DFT results

1. gaseous RuH(hfac)(CO)2, name: dicarbonyl(hexafluoroacetylacetonato)hydridoruthenium: ωB97M-V//ωB97X-D3(BJ) Ru 4d contribution to the orbital from which the electron is removed in vertical ionisation 52 %, O 2p contribution to the orbital from which the electron is removed in vertical ionisation 26 %, C 2p contribution to the orbital from which the electron is removed in vertical ionisation 19 %, hole-orbital RMS radius (vertical ionisation) 2.0 Å